Calculated properties

Calculations on MnAuCuAl (F-43m, no. 216) with DFT (PBEsol) yield a magnetization M of 0.91 Bohr magnetons per atom.

With HSE06 hybrid DFT, we obtain for BaMn2Bi2 (P2_1/m, no. 11) (remark: not the ground state; doubtful: it relaxed to a cell whose proportions differ from the given one's by over 8%) a magnetization M of 1.98 Bohr magnetons per atom.

Calculations on RaCrS2 (P4/nmm, no. 129) with DFT (PBEsol) yield a magnetization M of 0.99 Bohr magnetons per atom.

Calculations on a two-dimensional (2D) nanosheet of MnPt3O8 (R-3m, no. 166) (1 monolayer) with HSEsol (remark: not the ground state) yield a magnetization M of 0.25 Bohr magnetons per atom.